Calculated properties

Crystal; Symmetry; Theory; Result
Au₃Pt₂La₂; C2/m; DFT-r2SCAN; "average La Bader charge 1.66 e; average Pt Bader charge -0.96 e; average Au Bader charge -0.46 e"
BaCe2ZnP4; Cmcm; r²SCAN+rVV10; "average Ba Bader charge 1.39 e; average Ce Bader charge 1.71 e; average Zn Bader charge 0.52 e; average P Bader charge -1.33 e"
Ag₃YLa₂; P4/mmm; DFT-r2SCAN; "CIE L* 73; CIE 1976 a* coordinate 4; colour coordinate b* -1; CIE 1976 a,b chroma 4"
SnAu₃Ca₃; C2/m; DFT-r2SCAN; D(EF) with spin-orbit interaction 0.49 per eV per atom
Zn₂Au₂Sr₃Sb₄; P3̄m1; r²SCAN+rVV10; "Vzz(Zn) -0.44 ×10²¹ V/m²; η of the EFG at Zn 0.00; Zn NQCC (absolute value) 1.30 MHz; Zn NQR frequency ν_NQR (highest line) 0.389 MHz"
NiLa₂Sr; C2/m; DFT-r2SCAN; net magnetization 0.00 μB per atom
InAgPt₂; P4/mmm; DFT-r2SCAN; "imaginary dielectric function ε2 (interband only) at 0.5 eV 34; imaginary dielectric function ε2 (interband only) at 0.75 eV 78; imaginary dielectric function ε2 (interband only) at 1 eV 56; imaginary dielectric function ε2 (interband only) at 1.25 eV 29; imaginary dielectric function ε2 (interband only) at 1.5 eV 25; imaginary dielectric function ε2 (interband only) at 2 eV 19"
Na₆P₄O₁₀·4H₂O; P1̄; DFT-r2SCAN; me* 4.90 m_e